DFT results

Crystal, Space group, Theory, Band gap by QSGW with the vertex [eV], Least direct gap by QSGW with the vertex [eV]
RbGaTe2, I4/mcm, QSGW with the vertex, 2.20, 2.54